Simulation summary

Task: estimate the DFT (PBEsol) result for NiHfP [P-6m2].
Answer: resistivity times mean free path, ρλ (in the basal plane) 11.97 10⁻¹⁶ Ω m² and resistivity times mean free path, ρλ (along c) 8.879 10⁻¹⁶ Ω m²

Task: estimate the LAK result for Pd2HfMg [Fm-3m] (+2% isotropic strain within the (111) plane).
Answer: volume 18.1 Å³ per atom

Task: estimate the TM result for SbCu [P63/mmc].
Answer: density of states within about 0.2 eV of the Fermi level 0.427 states/eV per atom and mean Fermi velocity 7.778 10⁵ m/s

Task: estimate the PET-MAD-S 1.6+D3(BJ) (machine-learned potential) result for RuCaSrH6 [F-43m].
Answer: shear modulus (Hill average) 40.68 GPa, Young's modulus (Hill average) 98.93 GPa, highest zone-centre vibration of the computed cell 1807 cm⁻¹, energy of mixing from Sr2RuH6 and Ca2RuH6 in the Fm-3m structure 13.00 meV/atom, Poisson's ratio (Hill average) 0.216 and longitudinal speed of sound in a polycrystal 5.340 km/s

Q: What does DFT (PBEsol) give for low-pressure magnesium boron nitride (8 GPa)?
A: The lowest optical phonon at the zone centre (negative if imaginary) is 31.90 cm⁻¹.

Task: estimate the PET-MAD-S 1.6 (machine-learned potential) result for TlSe-type InGaTe2 [I4/mcm] (+1% biaxial strain in the (110) plane).
Answer: volume 31.2 Å³ per atom

Q: What does hybrid DFT (HSE06) give for ordered Mg0.5Cd0.5Cl [C2/m] (remark: doubtful)?
A: The calculated band gap is 0.44 eV.

Q: What does DFT (r2SCAN) give for rhombohedral Bi2Se3 [R-3m] (-4.5% uniaxial strain along [0001], other dimensions held)?
A: The calculated smallest direct gap is 0.362 eV.
Measurements on unstrained Bi2Se3 (tetradymite, R-3m) find a band gap of 0.27 eV (298 K).

Task: estimate the DFT (LDA) result for In2CuAgTe4 [I-42m] (+1% isotropic strain within the (001) plane).
Answer: volume 30.7 Å³ per atom

Task: estimate the DFT (PBEsol) result for In2Hf4CO [P-3m1] (constrained to the Ti4In2CO lattice).
Answer: resistivity from phonons at 300 K (in the basal plane) 38.52 μΩ cm, resistivity from phonons at 300 K (along c) 93.92 μΩ cm, electron-phonon coupling constant λ 0.604 and electrons' mean free path at 300 K 6.059 nm

Task: estimate the DFT (LDA) result for Cd4MgTe5 [I-4m2].
Answer: energy of formation -0.46 eV per atom

Q: What does MACE-MPA-0 (machine-learned potential) give for Ni3Al2As [R-3m]?
A: The elastic constant C44 is 34.21 GPa, the Poisson's ratio (Hill average) is 0.343, the longitudinal speed of sound in a polycrystal is 5.498 km/s, the transverse speed of sound in a polycrystal is 2.685 km/s and the elastic Debye temperature is 381.4 K.

Task: estimate the DFT (PBEsol) result for MoZrN2 [Pmmn].
Answer: lowest optical phonon at the zone centre (negative if imaginary) -189.0 cm⁻¹

Q: What does CHGNet 0.3.0 (machine-learned potential) give for Pb2MgSnTe4 [R3m] (-2% biaxial strain in the (11-20) plane)?
A: The volume is 32.4 Å³ per atom.

Task: estimate the BEEF-vdW result for tetraarsenic triselenide [R-3m] (+1.5% strain along the [1-100] axis, no transverse cell relaxation).
Answer: calculated band gap 0.00 eV

Task: estimate the optPBE-vdW result for PdGaO2 [P63/mmc].
Answer: volume 11.8 Å³ per atom